GePt2 [P31m], cadmium on the platinum site (Cd(Pt)) (10-fold site), 1 in 18 by r2SCAN => near-Fermi-level density of states (DOS, window half-width ≈ 0.4 eV) 0.174 states/eV per atom
LaYCu2 [Fm-3m], Co substituting for Cu, 1 in 16 by PBEsol => near-Fermi-level density of states (DOS, window half-width ≈ 0.4 eV) 0.859 states/eV per atom
Au3Bi3Sn [R-3] by HSE12s => near-Fermi-level density of states (DOS, window half-width ≈ 0.4 eV) 0.409 states/eV per atom
Al6CuNiTi4 [P-3m1] by optB88-vdW => near-Fermi-level density of states (DOS, window half-width ≈ 0.4 eV) 0.838 states/eV per atom, spin polarisation near the Fermi level -10.03 %, maximum atom-resolved spin moment 0.460 Bohr magnetons